SOGGA gives a (100)-oriented La2Ir2Pt2P3 surface (space group I-4m2, tetragonal) (6.1 Å thick film) (remark: doubtful: it includes the strain energy of another functional's geometry) a surface formation energy of 1.8 J m⁻². HSE06 gives a (11-20)-oriented NiAgAl3 surface (space group R3m, rhombohedral) (4.2 Å thick film) (remark: doubtful: the cells may differ in a second way, such as a distortion that only some of them made, so their differences needn't come from the stated change) a D(E) averaged from about 0.2 eV below to about 0.2 eV above EF of 0.469 states/eV per atom.